Computed values

Task: estimate the DFT (r2SCAN) result for tetragonal intermetallic Ti8FeCu3 (space group P4/mmm).
Answer: width of the photon-energy range with hyperbolic dispersion 0.00 eV and interband ε2 averaged over 800–2500 nm 40

Q: What does r2SCAN+rVV10 give for monoclinic lithium thallium tin telluride LiTlSnTe2 (space group C2/m)?
A: The E_f is -0.52 eV per atom.

Task: estimate the DFT (r2SCAN) result for CaRh2Ge2 (space group P4/nmm).
Answer: unscreened Drude plasma energy 4.04 eV, minimum Drude plasma frequency over polarization directions 2.35 eV, lowest plasmon excitation energy 14.98 eV, −Re(ε)/Im(ε) at a wavelength of 633 nm 0.76, αs (opaque sample) 37 % and visible light transmittance of a 10 nm film 37 %

Q: What does r2SCAN+rVV10 shifted to the HSE06 gap give for NH4NaS (space group R-3m)?
A: The ordinary refractive index at 589 nm is 1.82 and the index of refraction along c at a wavelength of 589 nm is 1.83.

Q: What does r2SCAN+rVV10 give for Na3YBi2Se6 (space group C2/m)?
A: The ⟨V_Bader⟩(Na) is 9.6 Å3, the ⟨V_Bader⟩(Y) is 15.3 Å3, the ⟨V_Bader⟩(Bi) is 23.1 Å3 and the ⟨V_Bader⟩(Se) is 36.9 Å3.

Q: What does DFT (r2SCAN) give for CsOCN (space group Ima2)?
A: The distance to the convex hull is 13 meV atom⁻¹, the E_coh is 5.07 eV per atom and the D_calc is 3.40 g/cm^3.

Q: What does DFT (r2SCAN) give for monoclinic Ag3RuBr2F6 (space group C2/m)?
A: The Br quadrupolar coupling constant CQ (absolute value) is 130 MHz and the highest-frequency Br NQR line is 68.2 MHz.

Task: estimate the r2SCAN shifted to the HSE06 gap result for orthorhombic barium oxide BaO2 (space group Cmce).
Answer: direct optical absorption onset E_onset at 1 μm⁻¹ 4.57 eV, calculated E_onset − Eg 0.18 eV, direct optical absorption onset E_onset at 10 μm⁻¹ 5.13 eV, absorption coefficient at 589 nm from direct transitions 0.00 per μm and theoretical maximum power conversion efficiency of a 0.5 μm thick solar cell from direct absorption 0.0 %

Task: estimate the DFT (r2SCAN) result for NbCo4Ga (space group F-43m).
Answer: μ0M 0.94 T and spin polarization P at the Fermi energy -82 %

Q: What does r2SCAN+U+rVV10 give for triclinic V6O5F19 (space group P1)?
A: The ⟨V_Bader⟩(V) is 6.4 Å3, the ⟨V_Bader⟩(O) is 13.7 Å3 and the ⟨V_Bader⟩(F) is 13.2 Å3.

Q: What does DFT (r2SCAN) give for monoclinic ZnAs2?
A: The average Bader charge of Zn is 0.57 e and the average Bader charge of As is -0.28 e.

Q: What does DFT (r2SCAN) give for monoclinic barium bismuth palladium oxide Ba2BiPdO6 (space group C2/m)?
A: The calculated minimum direct band gap is 0.49 eV and the calculated energy gap including spin-orbit interaction is 0.31 eV.